Computed values

Sr$_{2}$CaPdAl$_{3}$Ge$_{2}$ (space group Amm2); r2SCAN; avg. distance from Sr to its 15 NNs: 3.406 Å